TiN(100)-supported Au_3 cluster (bare support), lowest form found, unreacted with the surface | RPBE (remark: the same calculation in r2SCAN+rVV10 missed its lab check) | binding energy per atom against isolated adatoms (positive if bound) -0.02 eV | energy to detach one atom as an isolated adatom 0.16 eV | energy per atom relative to the bulk metal 0.41 eV | binding energy per atom against free atoms (positive if bound) 2.04 eV
Rh 2-atom cluster on dimerized Si(100)-(2×1) carrying a single Cl on every dimer atom, lowest form found, including any reaction with the surface | rev-vdW-DF2 (remark: the same calculation in r2SCAN+rVV10 missed its lab check; an atom lies within the surface; it reacts with the surface, and a lower structure may well be missing) | binding energy per atom against isolated adatoms (positive if bound) 0.27 eV | energy per atom relative to the bulk metal 0.63 eV | binding energy per atom against free atoms (positive if bound) 5.48 eV